Computed values

With HSE06, we obtain for Sc on Si's site next to Si on C's site in 4H-SiC (P63mc) (4H polytype, charge 0, spin 1/2, on the quasi-cubic site of C and the quasi-cubic site of Si, about C3v symmetry, nucleus: Sc with 4 C at 2.07 to 2.28 Å and 4 Si at 2.53 to 2.63 Å, part of the defect, 2.53 Å from the atom with the most spin) (remark: transition-metal guests' couplings missed their lab check) a ⁴⁵Sc principal hyperfine coupling constant (smallest in magnitude) of 9.24 MHz, a middle-magnitude principal ⁴⁵Sc HFCC of 9.24 MHz, a principal ⁴⁵Sc hyperfine coupling constant (largest in magnitude) of 92.1 MHz and a core-polarization contribution to the ⁴⁵Sc isotropic hyperfine coupling constant of -19.3 MHz.